{"formula": "Ti in place of one Si atom in the top plane of the Mo/Si-terminated tetragonal MoSi2(110) surface", "xc": "rev-vdW-DF2", "vertical position of Ti above the clean surface's outermost atoms [Å]": 0.08, "off-center displacement of Ti [Å]": 0.10, "d_min(Ti–Si) [Å]": 2.58, "d_min(Ti–Mo) [Å]": 2.67, "Bader charge on Ti [e]": 1.11, "maximum atomic displacement d_max in the host [Å]": 0.10}